According to r2SCAN, OsNaTeO6 [P312, trigonal] has an electron density of states mass of 4.8 m_e, an effective density of conduction states at 300 K of 2.7e+20 per cm³, a distance to the next conduction band of its spin of 0.42 eV, a hole mass of 3.7 m_e, a hole density of states mass of 8.2 m_e and an effective density of valence states at 300 K of 5.9e+20 per cm³.

According to r2SCAN, MnCr2GeS6 [R3] has an elastic constant (C11) of 160 GPa, an elastic constant (C12) of 58.6 GPa, an elastic constant (C13) of 59.7 GPa, an elastic constant (C33) of 150 GPa, an elastic constant (C44) of 57.2 GPa and an elastic constant (C14) of -9.0 GPa.

At the r2SCAN level, Al3Ir2NiTi2Zr [Amm2, orthorhombic] shows an energy of formation of -0.84 eV per atom.

According to r²SCAN+U, FrFe(SeO4)2 [R-3] has a distance to the next valence band of its spin of 0.00 eV.

According to r2SCAN, CsLiOsH6 [Cm] has an energy above hull of 43 meV/atom, a cohesive energy of 2.96 eV/atom, a density of 4.91 g/cm³ and a formation energy with spin-orbit coupling of -0.251 eV/atom.

At the r²SCAN+rVV10 level, C12H16BN6NaS3 [P-1] shows an elastic constant (C24) of 0.3 GPa, an elastic constant (C25) of 0.3 GPa, an elastic constant (C26) of -7.7 GPa, an elastic constant (C34) of 2.1 GPa, an elastic constant (C35) of 2.9 GPa and an elastic constant (C36) of 0.0 GPa.

According to r²SCAN+rVV10, AgV4Te8 [F-43m] has a computed band gap of 0.00 eV.

According to r²SCAN+rVV10, Cu7As [Pmmn, orthorhombic] has a width of hyperbolic range of 0.00 eV and a mean interband ε2 from 800 to 2500 nm of 50.